First-principles data

With B3PW91, we obtain for TlPSSe2 (Immm) a calculated Eg (direct) of 2.580 eV. Calculations on YTiInGa (F-43m) with rev-vdW-DF2 (remark: not the ground state) yield a density of states within about 0.2 eV of the Fermi energy of 1.138 states/eV per atom, a ⟨vF⟩ of 2.389 10⁵ m/s, a spin polarization P close to the Fermi level of 49.79 % and a maximum local spin moment of 0.755 Bohr magnetons. With r²SCAN, we obtain for BaMgAlSn2 (I-4m2) (+1.5% shear strain between [001] and [100]) a density of states within about 0.2 eV of the Fermi energy of 0.386 states/eV per atom, an E(ε) − E(0) of 0.340 meV per atom and a τ_shear of 0.254 GPa. Calculations on AuIn5 (P4/mmm) with MS-B86bl yield a volume of 24.1 Å³ per atom.